r2SCAN meta-GGA run on V4C3N (Pm-3m) finished: DOS near E_F (about ±0.2 eV) = 0.556 states/eV per atom
r2SCAN meta-GGA run on PtCu (Cmmm), at 12 GPa finished: DOS near E_F (about ±0.2 eV) = 0.391 states/eV per atom, mean magnitude of the group velocity on the Fermi surface = 8.346 10⁵ m/s, enthalpy relative to the CsCl-type phase = 37.42 meV/atom
DFT (PBEsol) run on Ta3Re7 (P3m1) finished: formation energy = 0.14 eV/atom
MACE-MPA-0 (machine-learned potential) run on Mg3BiPAs2 (P-6m2) finished: shear modulus (VRH average) = 10.08 GPa, Young's modulus (Voigt–Reuss–Hill average) = 28.01 GPa, elastic modulus C11 = 64.11 GPa, elastic modulus C12 = 52.18 GPa, elastic modulus C13 = 10.34 GPa, elastic modulus C33 = 107.6 GPa
DFT (PBE) run on ordered Mg0.25Cd0.5Zn0.25Se (I-4), -2.4% biaxial strain in the (001) plane finished: (001) out-of-plane strain = 3.125 %
PET-OMat-S (machine-learned potential) run on CdMnS2 (Cm) finished: shear modulus (VRH average) = 15.65 GPa, Young's modulus (Voigt–Reuss–Hill average) = 42.95 GPa, Voigt-Reuss-Hill Poisson ratio ν_VRH = 0.372, longitudinal sound velocity v_l (polycrystalline) = 4.390 km s⁻¹, aggregate shear-wave velocity V_S = 1.982 km s⁻¹, Debye temperature Θ_D from the average sound velocity = 230.3 K
DFT (PBEsol) run on MnPtAs (F-43m), on the lattice of MnPtSb finished: DOS near E_F (about ±0.2 eV) = 0.343 states/eV per atom, mean magnitude of the group velocity on the Fermi surface = 5.948 10⁵ m/s, spin polarization ratio near the Fermi energy = 50.32 %, maximum local spin moment = 3.868 μ_B
r2SCAN meta-GGA run on cubic ZrO2, at 8 GPa (remark: without LO-TO splitting) finished: highest Γ-point phonon frequency = 599 1/cm [measured: ZrO2 (monoclinic, P21/c) at ambient pressure: highest zone-centre phonon = 757 cm⁻¹ (highest Raman-active mode, Raman spectroscopy)]